Relaxed structures from a DFT study of these cases:
- tetrakis(dimethylamido)hafnium adsorbed on a full inhibitor layer of 1,2-ethanedithiol (bound by ethanedithiol + NH2* → C2H5S2* + NH3; 3.4 per nm²) on amorphous Si3N4 with 4.3 NH2 and 4.3 NH per nm²
- the reaction [C2H4S2]H* + Hf(NMe2)4 → [C2H4S2]Hf(NMe2)3* + HNMe2 (Hf(NMe2)4 = tetrakis(dimethylamido)hafnium) at a full inhibitor layer of 1,2-ethanedithiol (bound by ethanedithiol + NH2* → C2H5S2* + NH3; 3.4 per nm²) on amorphous Si3N4 with 4.3 NH2 and 4.3 NH per nm²
- the reaction N-H* + Hf(NMe2)4 → N-Hf(NMe2)3* + HNMe2 (Hf(NMe2)4 = tetrakis(dimethylamido)hafnium) at a full inhibitor layer of 1,2-ethanedithiol (bound by ethanedithiol + NH2* → C2H5S2* + NH3; 3.4 per nm²) on amorphous Si3N4 with 4.3 NH2 and 4.3 NH per nm²
- tetrakis(dimethylamido)hafnium adsorbed on a full inhibitor layer of 1,2-ethanedithiol (bound by ethanedithiol + NH2* → C2H5S2* + NH3; 3.4 per nm²), less one molecule per cell, on amorphous Si3N4 with 4.3 NH2 and 4.3 NH per nm²
- the reaction [C2H4S2]H* + Hf(NMe2)4 → [C2H4S2]Hf(NMe2)3* + HNMe2 (Hf(NMe2)4 = tetrakis(dimethylamido)hafnium) at a full inhibitor layer of 1,2-ethanedithiol (bound by ethanedithiol + NH2* → C2H5S2* + NH3; 3.4 per nm²), less one molecule per cell, on amorphous Si3N4 with 4.3 NH2 and 4.3 NH per nm²
- the reaction N-H* + Hf(NMe2)4 → N-Hf(NMe2)3* + HNMe2 (Hf(NMe2)4 = tetrakis(dimethylamido)hafnium) at a full inhibitor layer of 1,2-ethanedithiol (bound by ethanedithiol + NH2* → C2H5S2* + NH3; 3.4 per nm²), less one molecule per cell, on amorphous Si3N4 with 4.3 NH2 and 4.3 NH per nm²

They can include metastable forms and reference structures, such as a clean host or a free molecule. Learned potentials proposed many of the starting structures, and made any amorphous part.

A slab (C14H61HfN47S6Si31), relaxed in r2SCAN+rVV10 with the first 39 atoms held:
160
Lattice="10.7284 0 0 0.5929 10.8538 0 0 0 30" pbc="T T F"
H 2.188 4.547 6
H 5.754 2.33 6.18
H 10.494 4.261 6.169
H 3.997 7.335 6.398
H 6.981 8.052 6.418
H 3.483 2.948 6.589
H 6.258 10.457 6.727
H 5.228 4.859 6.786
Si 1.007 4.577 6.898
H 1.956 8.568 7.009
H 10.335 1.802 7.178
N 3.734 6.919 7.282
Si 5.192 1.868 7.478
N 3.711 2.662 7.536
N 8.811 6.255 7.483
H 2.967 10.382 7.474
N 5.474 0.144 7.553
H 8.732 0.884 7.606
H 11.187 8.916 7.608
N 0.959 6.191 7.706
Si 7.428 7.49 7.714
N 8.138 0.096 7.828
Si 4.791 5.75 7.882
Si 2.231 7.385 7.867
N 10.335 8.554 8.019
N 1.193 3.546 8.275
Si 10.277 6.88 8.401
N 3.258 10.443 8.433
Si 10.619 2.415 8.501
N 6.178 6.616 8.522
Si 6.697 0.455 8.707
N 6.376 2.136 8.839
Si 2.889 3.427 8.774
Si 9.291 9.658 8.783
Si 8.696 4.95 8.914
N 7.897 8.588 8.904
N 9.094 3.269 8.985
N 3.942 4.813 9.137
N 2.371 7.853 9.543
Si 2.256 0.797 9.615
N 0.537 1.146 9.57
Si 3.481 9.263 9.636
Si 7.499 3.025 9.845
N 9.798 5.956 9.779
N 7.277 4.74 9.902
N 3.077 2.26 9.995
N 4.98 8.646 10.031
Si 6.641 8.917 10.038
Si 6.42 6.198 10.216
N 7.098 10.53 10.338
N 9.642 10.534 10.318
Si 3.927 5.088 10.823
N 3.412 10.564 10.81
Si 10.521 0.283 10.911
Si 1.967 7.062 11.095
N 7.032 7.59 11.1
N 5.004 6.286 11.231
N 2.299 5.336 11.27
Si 10.034 5.762 11.44
N 7.793 2.45 11.465
Si 8.417 10.346 11.506
Si 3.659 2.446 11.617
N 4.636 3.789 11.603
Si 4.703 7.938 11.632
N 0.956 9.695 11.616
N 11.103 7.07 11.7
N 10.514 4.124 11.814
N 3.033 7.982 12.141
N 4.73 1.262 12.244
N 10.487 1.364 12.297
Si 9.427 2.774 12.303
Si 1.435 4.244 12.344
Si 4.364 10.704 12.261
Si 10.631 8.569 12.4
N 8.95 8.86 12.356
H 5.106 3.998 12.483
N 8.76 6.051 12.543
Si 6.448 1.774 12.558
N 2.21 2.701 12.563
Si 7.905 7.508 12.55
N 5.265 9.274 12.626
Si 2.131 9.343 12.832
N 7.367 0.378 12.902
H 8.476 5.27 13.126
Si 1.287 1.396 13.266
N 2.927 10.807 13.324
H 5.38 9.133 13.627
H 7.719 10.611 13.664
N 6.196 2.901 13.812
N 9.014 3.27 13.904
N 0.863 8.733 13.857
H 6.97 3.449 14.163
S 1.382 5.127 14.324
H 9.819 3.692 14.361
H 3.793 5.408 14.355
S 6.767 7.42 14.393
H 8.727 2.509 14.52
H 5.489 2.729 14.511
H 1.02 7.935 14.463
H 3.303 3.718 14.638
C 3.094 4.759 14.889
H 8.44 5.817 15.14
H 9.536 8.138 15.148
H 4.614 0.619 15.194
S 0.936 1.907 15.32
H 1.061 10.371 15.332
H 9.225 10.445 15.351
C 7.972 6.7 15.578
H 6.687 10.602 15.67
C 5.105 0.064 16.012
C 9.005 7.723 16.006
C 0.616 0.279 16.095
S 8.58 0.661 16.169
H 5.1 10 16.161
H 10.775 6.164 16.338
C 3.204 4.972 16.386
H 7.364 6.37 16.421
H 8.528 8.552 16.534
H 7.611 3.432 16.634
H 1.504 0.014 16.674
H 2.961 6.002 16.656
H 3.261 1.661 16.882
H 4.943 3.371 16.916
H 2.525 4.311 16.928
C 10.149 0.327 17.026
S 4.91 4.72 16.98
H 9.304 3.659 17.111
N 5.19 0.85 17.226
S 10.219 7.052 17.188
C 8.269 3.584 17.493
H 10.646 10.231 17.559
C 3.843 1.168 17.677
H 10.226 1.13 17.761
H 8.028 4.564 17.935
H 3.287 0.256 17.958
H 6.37 8.954 18.293
Hf 6.808 0.926 18.53
H 3.865 1.824 18.548
N 8.117 2.519 18.457
H 7.77 7.9 18.577
C 7.202 8.754 18.979
N 8.032 9.93 19.145
H 10.005 2.769 19.404
C 8.926 2.763 19.634
H 9.795 8.861 19.639
H 6.094 3.582 19.878
H 6.769 8.415 19.935
C 9.152 9.669 20.022
H 8.692 3.737 20.091
H 9.778 10.56 20.13
N 5.823 1.525 20.211
H 8.749 1.998 20.397
H 4.492 3.152 20.493
C 5.566 2.908 20.555
H 5.946 10.443 20.873
H 8.825 9.37 21.031
C 5.139 0.631 21.119
H 4.046 0.77 21.083
H 5.884 3.133 21.585
H 5.447 0.801 22.163

A slab (C6H37N43S6Si31), relaxed in r2SCAN+rVV10 with the first 39 atoms held:
123
Lattice="10.7284 0 0 0.5929 10.8538 0 0 0 25" pbc="T T F"
H 2.188 4.547 6
H 5.754 2.33 6.18
H 10.494 4.261 6.169
H 3.997 7.335 6.398
H 6.981 8.052 6.418
H 3.483 2.948 6.589
H 6.258 10.457 6.727
H 5.228 4.859 6.786
Si 1.007 4.577 6.898
H 1.956 8.568 7.009
H 10.335 1.802 7.179
N 3.734 6.919 7.282
Si 5.192 1.868 7.478
N 3.711 2.662 7.536
N 8.811 6.255 7.483
H 2.967 10.382 7.474
N 5.474 0.144 7.553
H 8.732 0.884 7.606
H 11.187 8.916 7.608
N 0.959 6.191 7.706
Si 7.428 7.49 7.714
N 8.138 0.096 7.828
Si 4.791 5.75 7.882
Si 2.231 7.385 7.867
N 10.335 8.554 8.019
N 1.193 3.546 8.275
Si 10.277 6.88 8.401
N 3.258 10.443 8.433
Si 10.619 2.415 8.501
N 6.178 6.616 8.522
Si 6.697 0.455 8.707
N 6.376 2.136 8.839
Si 2.889 3.427 8.774
Si 9.291 9.658 8.783
Si 8.696 4.95 8.914
N 7.897 8.588 8.904
N 9.094 3.269 8.985
N 3.942 4.813 9.137
N 2.371 7.853 9.543
Si 2.257 0.797 9.616
N 0.537 1.147 9.571
Si 3.482 9.262 9.634
Si 7.501 3.024 9.846
N 9.796 5.959 9.78
N 7.277 4.739 9.9
N 3.079 2.26 9.994
N 4.98 8.645 10.033
Si 6.641 8.915 10.039
Si 6.42 6.196 10.217
N 7.096 10.529 10.339
N 9.64 10.537 10.319
Si 3.926 5.089 10.823
N 3.413 10.561 10.809
Si 10.521 0.283 10.911
Si 1.961 7.063 11.095
N 7.036 7.586 11.098
N 5.005 6.286 11.234
N 2.295 5.335 11.266
Si 10.026 5.759 11.441
N 7.794 2.451 11.467
Si 8.414 10.344 11.509
Si 3.658 2.448 11.617
N 4.637 3.79 11.602
Si 4.698 7.936 11.632
N 0.957 9.689 11.601
N 11.097 7.069 11.705
N 10.499 4.117 11.805
N 3.029 7.981 12.143
N 4.732 1.265 12.24
N 10.497 1.358 12.305
Si 9.428 2.763 12.308
Si 1.422 4.243 12.333
Si 4.371 10.705 12.256
Si 10.631 8.572 12.398
N 8.95 8.857 12.354
H 5.11 3.999 12.481
N 8.749 6.041 12.545
Si 6.448 1.773 12.562
N 2.208 2.708 12.557
Si 7.905 7.505 12.551
N 5.266 9.27 12.626
Si 2.132 9.353 12.82
N 7.365 0.375 12.902
H 8.494 5.277 13.16
Si 1.299 1.398 13.278
N 2.936 10.809 13.318
H 5.359 9.131 13.628
H 7.769 10.633 13.699
N 6.202 2.905 13.815
N 9.037 3.216 13.932
N 0.861 8.772 13.856
H 7.019 3.376 14.186
H 3.703 5.479 14.247
S 1.311 5.154 14.288
H 9.839 3.666 14.37
S 6.784 7.455 14.409
H 8.818 2.417 14.532
H 5.508 2.723 14.527
H 1.011 8 14.497
H 3.261 3.798 14.647
C 3.033 4.847 14.837
H 10.015 10.33 14.836
H 9.83 7.209 14.902
H 8.037 5.53 15.242
S 1.044 1.934 15.347
H 1.678 10.377 15.511
C 7.891 6.56 15.579
S 8.87 0.217 15.821
C 9.212 7.264 15.797
H 5.48 5.449 15.905
H 9.054 8.317 16.037
C 0.912 0.33 16.219
C 3.181 5.152 16.311
H 2.96 6.196 16.535
H 7.32 6.535 16.508
H 10.533 5.439 16.591
C 10.311 0.134 16.927
H 2.512 4.524 16.902
S 4.866 4.735 16.866
H 1.719 0.314 16.956
S 10.149 6.578 17.198
H 10.917 10.019 17.435
H 10.142 0.907 17.679

A slab (C6H37N43S6Si31), relaxed in r2SCAN+rVV10 with the first 39 atoms held:
123
Lattice="10.7284 0 0 0.5929 10.8538 0 0 0 25" pbc="T T F"
H 2.188 4.547 6
H 5.754 2.33 6.18
H 10.494 4.261 6.169
H 3.997 7.335 6.398
H 6.981 8.052 6.418
H 3.483 2.948 6.589
H 6.258 10.457 6.727
H 5.228 4.859 6.786
Si 1.007 4.577 6.898
H 1.956 8.568 7.009
H 10.335 1.802 7.179
N 3.734 6.919 7.282
Si 5.192 1.868 7.478
N 3.711 2.662 7.536
N 8.811 6.255 7.483
H 2.967 10.382 7.474
N 5.474 0.144 7.553
H 8.732 0.884 7.606
H 11.187 8.916 7.608
N 0.959 6.191 7.706
Si 7.428 7.49 7.714
N 8.138 0.096 7.828
Si 4.791 5.75 7.882
Si 2.231 7.385 7.867
N 10.335 8.554 8.019
N 1.193 3.546 8.275
Si 10.277 6.88 8.401
N 3.258 10.443 8.433
Si 10.619 2.415 8.501
N 6.178 6.616 8.522
Si 6.697 0.455 8.707
N 6.376 2.136 8.839
Si 2.889 3.427 8.774
Si 9.291 9.658 8.783
Si 8.696 4.95 8.914
N 7.897 8.588 8.904
N 9.094 3.269 8.985
N 3.942 4.813 9.137
N 2.371 7.853 9.543
Si 2.258 0.796 9.617
N 0.537 1.144 9.57
Si 3.483 9.262 9.634
Si 7.498 3.027 9.842
N 9.802 5.949 9.775
N 7.275 4.74 9.895
N 3.075 2.263 9.999
N 4.981 8.635 10.014
Si 6.641 8.92 10.043
Si 6.425 6.198 10.215
N 7.104 10.532 10.346
N 9.648 10.522 10.321
Si 3.933 5.089 10.824
N 3.42 10.563 10.809
Si 10.527 0.277 10.914
Si 1.967 7.063 11.092
N 7.044 7.587 11.098
N 5.015 6.285 11.246
N 2.308 5.336 11.279
Si 10.039 5.749 11.433
N 7.789 2.458 11.461
Si 8.424 10.339 11.516
Si 3.663 2.447 11.62
N 4.648 3.786 11.594
Si 4.694 7.941 11.621
N 0.961 9.696 11.63
N 11.099 7.068 11.683
N 10.519 4.118 11.826
N 3.032 7.983 12.135
N 4.735 1.261 12.245
N 10.498 1.364 12.298
Si 9.429 2.768 12.298
Si 4.364 10.703 12.266
Si 1.441 4.251 12.361
Si 10.641 8.559 12.402
N 8.96 8.859 12.371
H 5.116 3.997 12.474
N 8.747 6.029 12.515
Si 7.927 7.503 12.539
Si 6.452 1.77 12.556
N 2.226 2.71 12.582
N 5.264 9.277 12.592
N 7.385 0.384 12.9
Si 2.132 9.336 12.854
H 8.53 5.307 13.192
Si 1.296 1.4 13.271
N 2.928 10.807 13.329
H 5.601 9.139 13.54
N 6.182 2.878 13.828
H 7.937 10.722 13.767
N 9 3.216 13.913
N 0.866 8.691 13.86
H 3.737 5.428 14.031
H 6.948 3.413 14.212
S 1.349 5.173 14.31
H 9.814 3.584 14.4
H 1.085 7.847 14.383
H 8.697 2.417 14.468
H 5.445 2.679 14.487
S 6.91 7.451 14.464
C 3.1 5.005 14.813
H 3.311 3.937 14.909
H 9.707 6.486 15.104
H 8.806 8.843 15.064
S 0.945 1.921 15.325
H 11.228 10.573 15.275
H 4.44 7.689 15.412
C 8.265 8.04 15.57
C 0.428 0.308 16.03
C 9.21 6.924 15.971
C 3.368 5.696 16.14
S 3.295 7.515 16.101
H 11.096 8.324 16.282
H 1.923 10.615 16.315
H 7.763 8.459 16.443
H 4.354 5.403 16.505
H 8.672 6.126 16.486
H 8.948 2.419 16.702
S 8.599 1.136 16.887
H 2.63 5.396 16.886
S 10.473 7.504 17.148
C 10.273 0.51 17.247
H 10.691 10.397 17.725
H 10.736 1.165 17.986

A slab (C14H61HfN47S6Si31), relaxed in r2SCAN+rVV10 with the first 39 atoms held:
160
Lattice="10.7284 0 0 0.5929 10.8538 0 0 0 30" pbc="T T F"
H 2.188 4.547 6
H 5.754 2.33 6.18
H 10.494 4.261 6.169
H 3.997 7.335 6.398
H 6.981 8.052 6.417
H 3.483 2.948 6.589
H 6.258 10.457 6.727
H 5.228 4.859 6.786
Si 1.007 4.577 6.898
H 1.956 8.568 7.009
H 10.335 1.802 7.178
N 3.734 6.919 7.282
Si 5.192 1.868 7.478
N 3.711 2.662 7.536
N 8.811 6.255 7.483
H 2.967 10.382 7.474
N 5.474 0.144 7.553
H 8.732 0.884 7.606
H 11.187 8.916 7.608
N 0.959 6.191 7.706
Si 7.428 7.49 7.714
N 8.138 0.096 7.828
Si 4.791 5.75 7.882
Si 2.231 7.385 7.867
N 10.335 8.554 8.019
N 1.193 3.546 8.275
Si 10.277 6.88 8.401
N 3.258 10.443 8.433
Si 10.619 2.415 8.501
N 6.178 6.616 8.522
Si 6.697 0.455 8.707
N 6.376 2.136 8.839
Si 2.889 3.427 8.774
Si 9.291 9.658 8.783
Si 8.696 4.95 8.914
N 7.897 8.588 8.904
N 9.094 3.269 8.985
N 3.942 4.813 9.137
N 2.371 7.853 9.543
Si 2.27 0.804 9.618
N 0.548 1.158 9.577
Si 3.485 9.263 9.628
N 9.8 5.958 9.772
Si 7.481 3.019 9.89
N 7.277 4.739 9.904
N 3.099 2.27 10.005
N 4.979 8.626 9.988
Si 6.635 8.921 10.03
Si 6.428 6.197 10.213
N 7.093 10.53 10.335
N 9.64 10.547 10.313
Si 3.94 5.093 10.82
N 3.438 10.568 10.802
Si 10.516 0.301 10.909
Si 1.978 7.068 11.089
N 7.03 7.592 11.093
N 5.016 6.288 11.243
N 2.32 5.344 11.28
Si 10.052 5.758 11.424
N 7.754 2.47 11.541
Si 8.413 10.333 11.491
Si 3.691 2.457 11.63
N 4.674 3.805 11.628
Si 4.71 7.951 11.602
N 0.959 9.708 11.588
N 11.114 7.075 11.681
N 10.535 4.118 11.78
N 3.045 7.996 12.125
N 4.746 1.283 12.276
N 10.484 1.389 12.305
Si 9.406 2.804 12.29
Si 1.435 4.253 12.333
N 8.964 8.843 12.343
Si 4.377 10.726 12.258
Si 10.648 8.572 12.383
H 5.079 4.11 12.504
N 8.763 6.031 12.504
Si 7.93 7.492 12.523
N 2.233 2.726 12.558
N 5.269 9.297 12.556
Si 6.448 1.705 12.806
Si 2.139 9.366 12.798
N 7.385 0.298 12.911
H 8.555 5.27 13.149
Si 1.299 1.42 13.236
N 2.916 10.833 13.293
H 5.638 9.148 13.486
H 7.945 10.553 13.723
N 8.967 3.35 13.841
N 0.889 8.751 13.829
H 3.673 5.544 13.886
H 8.066 3.096 14.255
S 1.329 5.173 14.291
S 6.73 7.303 14.339
N 6.337 2.328 14.412
H 1.081 7.948 14.419
H 5.526 2.943 14.504
H 9.7 3.627 14.479
H 4.818 0.314 14.645
H 3.373 3.995 14.727
C 3.108 5.057 14.687
H 9.299 1.248 14.813
H 9.438 6.836 14.992
H 3.907 7.823 15.062
H 9.682 8.587 15.056
S 1.014 1.981 15.304
H 5.169 9.535 15.334
H 7.168 4.579 15.421
H 1.438 10.409 15.443
C 5.078 10.616 15.523
C 9.23 7.741 15.565
S 8.762 0.376 15.702
C 7.737 7.973 15.726
H 4.006 10.82 15.652
H 7.514 9.036 15.842
H 8.665 5.36 15.973
C 3.46 5.69 16.014
S 3.182 7.479 16.144
C 0.761 0.379 16.15
H 8.841 3.043 16.241
H 4.509 5.475 16.229
C 7.801 4.773 16.282
H 7.331 7.463 16.602
N 5.252 0.149 16.678
H 0.571 7.606 16.737
Hf 6.503 1.773 16.752
H 2.86 5.262 16.817
H 1.56 0.286 16.891
C 10.159 0.337 16.867
H 3.468 1.948 16.918
N 8.222 3.51 16.905
H 7.232 5.347 17.011
S 10.032 7.58 17.201
H 10.653 10.241 17.393
H 10.049 1.149 17.585
N 5.129 3.072 17.596
C 3.745 2.623 17.725
H 3.046 3.469 17.695
H 5.563 9.186 17.741
H 9.965 4.333 17.804
H 8.322 9.913 17.829
C 5.348 10.263 17.822
H 4.251 10.348 17.883
C 9.062 3.783 18.087
H 4.753 5.041 18.307
N 7.308 1.01 18.52
C 5.345 4.146 18.545
H 9.323 2.846 18.573
H 6.39 4.447 18.591
H 3.577 2.11 18.686
C 8.332 10.502 18.746
H 8.505 4.396 18.795
H 5.768 10.642 18.75
H 9.347 10.451 19.168
H 7.677 9.985 19.467
H 5.05 3.841 19.562
H 6.982 2.727 19.707
C 7.234 1.674 19.804
H 8.191 1.611 20.35
H 6.474 1.21 20.457

A slab (C12H54HfN46S6Si31), relaxed in r2SCAN+rVV10 with the first 39 atoms held:
150
Lattice="10.7284 0 0 0.5929 10.8538 0 0 0 30" pbc="T T F"
H 2.188 4.547 6
H 5.754 2.33 6.18
H 10.494 4.261 6.169
H 3.997 7.335 6.398
H 6.981 8.052 6.417
H 3.483 2.948 6.589
H 6.258 10.457 6.727
H 5.228 4.859 6.786
Si 1.007 4.577 6.898
H 1.956 8.568 7.009
H 10.335 1.802 7.178
N 3.734 6.919 7.282
Si 5.192 1.868 7.478
N 3.711 2.662 7.536
N 8.811 6.255 7.483
H 2.967 10.382 7.474
N 5.474 0.144 7.553
H 8.732 0.884 7.606
H 11.187 8.916 7.608
N 0.959 6.191 7.706
Si 7.428 7.49 7.714
N 8.138 0.096 7.828
Si 4.791 5.75 7.882
Si 2.231 7.385 7.867
N 10.335 8.554 8.019
N 1.193 3.546 8.275
Si 10.277 6.88 8.401
N 3.258 10.443 8.433
Si 10.619 2.415 8.501
N 6.178 6.616 8.522
Si 6.697 0.455 8.707
N 6.376 2.136 8.839
Si 2.889 3.427 8.774
Si 9.291 9.658 8.783
Si 8.696 4.95 8.914
N 7.897 8.588 8.904
N 9.094 3.269 8.985
N 3.942 4.813 9.137
N 2.371 7.853 9.543
Si 2.265 0.801 9.621
N 0.544 1.16 9.586
Si 3.482 9.262 9.631
N 9.802 5.958 9.77
Si 7.486 3.021 9.879
N 7.275 4.738 9.899
N 3.093 2.27 10.004
N 4.977 8.63 10.002
Si 6.635 8.917 10.03
Si 6.427 6.196 10.213
N 7.094 10.526 10.333
N 9.641 10.546 10.315
Si 3.938 5.091 10.821
N 3.428 10.564 10.805
Si 10.512 0.305 10.924
Si 1.975 7.064 11.092
N 7.034 7.589 11.089
N 5.015 6.286 11.244
N 2.318 5.34 11.278
Si 10.053 5.756 11.422
N 7.754 2.474 11.528
Si 8.413 10.329 11.491
Si 3.682 2.45 11.627
N 4.667 3.8 11.631
Si 4.702 7.947 11.61
N 0.95 9.713 11.614
N 11.112 7.075 11.687
N 10.537 4.115 11.772
N 3.037 7.992 12.129
N 4.74 1.269 12.25
N 10.473 1.392 12.325
Si 9.403 2.82 12.309
Si 1.435 4.248 12.336
N 8.96 8.845 12.349
Si 4.37 10.715 12.26
Si 10.643 8.568 12.399
H 5.074 4.109 12.505
N 8.759 6.023 12.491
Si 7.932 7.485 12.518
N 2.23 2.716 12.565
N 5.263 9.284 12.583
Si 6.444 1.722 12.731
Si 2.134 9.356 12.817
N 7.377 0.315 12.9
H 8.599 5.283 13.177
Si 1.298 1.414 13.252
N 2.917 10.824 13.301
H 5.574 9.116 13.534
H 7.855 10.54 13.682
N 0.883 8.733 13.85
N 8.954 3.391 13.854
H 3.716 5.399 14.091
H 8.039 3.14 14.232
N 6.299 2.415 14.297
S 1.319 5.145 14.294
H 5.472 3.013 14.363
S 6.799 7.33 14.363
H 1.099 7.922 14.421
H 9.261 1.105 14.633
H 9.679 3.488 14.556
H 3.255 3.832 14.816
C 3.053 4.907 14.811
H 9.898 7.152 14.833
H 5.673 10.792 14.818
S 1.001 1.944 15.32
H 4.244 7.491 15.404
H 1.187 10.384 15.406
H 8.293 8.878 15.485
H 4.042 10.675 15.464
C 8.017 7.835 15.643
S 8.63 0.482 15.653
H 9.024 5.913 15.714
C 9.263 6.974 15.696
C 5.101 10.59 15.729
H 7.281 4.674 15.798
H 5.3 9.549 16.034
C 0.598 0.348 16.129
C 3.299 5.453 16.201
S 3.286 7.27 16.328
Hf 6.476 1.879 16.502
H 4.257 5.073 16.554
H 0.686 7.572 16.594
H 7.455 7.772 16.577
H 6.24 5.755 16.715
C 9.998 0.447 16.847
N 4.9 0.665 16.763
C 6.886 4.869 16.799
H 1.382 0.155 16.863
H 2.527 5.111 16.894
S 10.222 7.401 17.196
N 6.162 3.724 17.301
H 10.42 10.405 17.449
H 9.942 1.327 17.483
H 7.723 5.146 17.462
H 3.101 0.904 17.845
C 4.115 0.499 17.966
H 7.21 10.059 18.103
H 4.614 10.291 18.234
N 7.28 1.191 18.307
H 4.859 4.832 18.549
C 5.584 4.007 18.599
H 4.587 1.013 18.804
H 8.229 2.994 18.847
C 7.786 10.682 18.791
H 8.776 10.215 18.918
H 5.072 3.131 18.997
C 8.065 1.984 19.23
H 6.355 4.308 19.322
H 9.052 1.537 19.434
H 7.295 10.637 19.777
H 7.564 2.074 20.208

A slab (C14H61HfN47S6Si31), relaxed in r2SCAN+rVV10 with the first 39 atoms held:
160
Lattice="10.7284 0 0 0.5929 10.8538 0 0 0 30" pbc="T T F"
H 2.188 4.547 6
H 5.754 2.33 6.18
H 10.494 4.261 6.169
H 3.997 7.335 6.398
H 6.981 8.052 6.418
H 3.483 2.948 6.589
H 6.258 10.457 6.727
H 5.228 4.859 6.786
Si 1.007 4.577 6.898
H 1.956 8.568 7.009
H 10.335 1.802 7.178
N 3.734 6.919 7.282
Si 5.192 1.868 7.478
N 3.711 2.662 7.536
N 8.811 6.255 7.483
H 2.967 10.382 7.474
N 5.474 0.144 7.553
H 8.732 0.884 7.606
H 11.187 8.916 7.608
N 0.959 6.191 7.706
Si 7.428 7.49 7.714
N 8.138 0.096 7.828
Si 4.791 5.75 7.882
Si 2.231 7.385 7.867
N 10.335 8.554 8.019
N 1.193 3.546 8.275
Si 10.277 6.88 8.401
N 3.258 10.443 8.433
Si 10.619 2.415 8.501
N 6.178 6.616 8.522
Si 6.697 0.455 8.707
N 6.376 2.136 8.839
Si 2.889 3.427 8.774
Si 9.291 9.658 8.783
Si 8.696 4.95 8.914
N 7.897 8.588 8.904
N 9.094 3.269 8.985
N 3.942 4.813 9.137
N 2.371 7.853 9.543
Si 2.258 0.796 9.619
N 0.537 1.143 9.568
Si 3.485 9.26 9.633
Si 7.497 3.029 9.844
N 9.799 5.956 9.775
N 7.277 4.744 9.896
N 3.07 2.267 10.007
N 4.983 8.635 10.014
Si 6.64 8.925 10.039
Si 6.423 6.2 10.213
N 7.103 10.535 10.346
N 9.644 10.521 10.317
Si 3.936 5.08 10.827
N 3.422 10.56 10.809
Si 10.519 0.276 10.906
Si 1.98 7.056 11.092
N 7.025 7.596 11.105
N 5.012 6.28 11.233
N 2.311 5.328 11.286
Si 10.041 5.751 11.429
N 7.78 2.474 11.467
Si 8.423 10.321 11.517
Si 3.658 2.447 11.631
N 4.645 3.785 11.617
Si 4.719 7.935 11.623
N 0.965 9.692 11.611
N 0.387 7.054 11.693
N 10.516 4.113 11.793
N 3.048 7.981 12.13
N 4.734 1.262 12.242
N 10.484 1.361 12.29
Si 9.421 2.771 12.295
Si 1.429 4.24 12.347
N 8.977 8.84 12.347
Si 4.369 10.703 12.262
Si 10.653 8.554 12.389
H 5.101 3.998 12.502
N 8.765 6.037 12.528
Si 7.925 7.502 12.539
Si 6.453 1.757 12.558
N 2.217 2.711 12.599
N 5.266 9.277 12.601
Si 2.146 9.341 12.823
N 7.34 0.34 12.886
H 8.462 5.258 13.103
Si 1.277 1.393 13.273
N 2.927 10.812 13.32
H 5.619 9.192 13.548
H 7.592 0.014 13.812
N 0.889 8.704 13.84
N 6.208 2.862 13.851
N 9.017 3.252 13.907
H 7.045 3.338 14.173
H 9.815 3.72 14.331
S 1.205 5.143 14.318
S 6.802 7.412 14.386
H 1.051 7.896 14.431
H 8.809 2.47 14.538
H 5.644 2.525 14.623
H 3.352 4.08 14.615
H 3.873 6.529 14.774
H 4.918 0.309 14.938
H 8.587 5.951 15.142
H 9.597 8.317 15.124
C 2.734 4.733 15.235
H 0.837 10.365 15.193
S 0.853 1.859 15.323
C 3.484 5.987 15.638
C 8.076 6.818 15.566
H 5.603 4.949 15.843
H 6.654 10.135 15.82
C 5.725 10.702 15.915
C 0.475 0.201 16.002
C 9.064 7.891 15.973
H 3.67 2 16.113
H 2.437 4.16 16.114
H 4.906 9.993 16.114
S 8.463 0.719 16.187
H 2.842 6.667 16.204
H 10.825 6.326 16.335
H 7.495 6.49 16.43
H 8.572 8.721 16.484
H 1.968 10.691 16.51
H 7.681 3.646 16.622
S 4.855 5.579 16.766
C 10.042 0.23 16.976
N 5.226 0.852 16.959
C 3.977 1.574 17.078
S 10.282 7.24 17.169
H 3.159 0.906 17.39
H 10.523 10.075 17.385
H 8.832 4.658 17.525
C 7.98 3.977 17.617
H 10.285 0.888 17.823
H 4.052 2.387 17.799
H 9.109 2.372 17.931
H 6.291 8.723 17.99
H 7.16 4.52 18.088
Hf 6.811 0.913 18.211
N 8.329 2.796 18.431
H 7.704 7.834 18.591
C 7.016 8.666 18.804
N 7.723 9.918 18.946
H 5.663 3.712 19.146
H 9.6 3.931 19.703
H 6.47 8.405 19.724
H 9.565 9.136 19.654
C 8.791 3.196 19.769
N 5.871 1.739 19.868
C 8.784 9.859 19.929
C 5.398 3.097 20.008
H 9.277 10.838 20.031
H 4.3 3.133 20.089
H 9.144 2.321 20.315
H 7.961 3.629 20.322
H 5.789 3.59 20.914
H 8.41 9.589 20.928
H 6.319 10.772 20.912
C 5.426 0.961 21.008
H 4.329 0.987 21.105
H 5.835 1.353 21.953
